DFT results

Ru diffusion in bulk bcc Mo; PBEsol (remark: the same calculation in r2SCAN missed its lab check); diffusion barrier of the Ru_MoV_Mo pair 1.13 eV